Computed values

Calculations on Ru substituting for In in rock-salt InAs [Fm-3m] (1 in 16) with DFT (PBEsol) (remark: doubtful) yield a substitution energy of 0.16 eV.
Calculations on Se on the S site (2-fold site) in KAsS3 [No. 1] (substitution level 1/18) with MACE-MPA-0+D3(BJ) (machine-learned potential) (remark: doubtful: it relaxed to a cell whose proportions differ from the given one's by over 8%) yield a substitution energy of 0.20 eV.
Calculations on In on the Ti site (3-fold site) in ordered TiMoS3.5Te0.5 [No. 156] (substitution level 1/8) with r2SCAN meta-GGA (remark: doubtful: it includes the strain energy of another functional's geometry) yield a substitution energy of 3.11 eV.
With HSE06+D3(BJ), we obtain for As substituting for Se (site 4 of 7) in Hf2Zr3Se7Te3 [P1] (1 in 14) a substitution energy of 1.90 eV.